crystal  symmetry  system  experimental value  theory  result
cesium copper cobalt sulfide CsCuCoS2  I-4m2  uniaxial [001] strain of +1.5%  -  PBEsol  lattice parameter a 3.821 angstrom; c lattice constant 14.02 angstrom; ρ 5.184 g/cm^3; average nearest-neighbor distance ⟨d_NN⟩ 2.540 angstrom; shortest bond length from Co to its first coordination sphere 2.299 angstrom; longest Co–neighbour distance in the first coordination sphere 2.299 angstrom
Ni-Sn compound Ni3Sn  P63/mmc  under 8 GPa  Ni3Sn (Mg3Cd type (D0_19), low-temperature form, P63/mmc) at ambient pressure: a = 5.286, c = 4.242 Å  r2SCAN  lattice parameter a 5.180 angstrom; c lattice constant 4.159 angstrom; ρ 10.13 g/cm^3; average nearest-neighbor distance ⟨d_NN⟩ 2.510 angstrom; shortest bond length from Sn to its first coordination sphere 2.591 angstrom; longest Sn–neighbour distance in the first coordination sphere 2.598 angstrom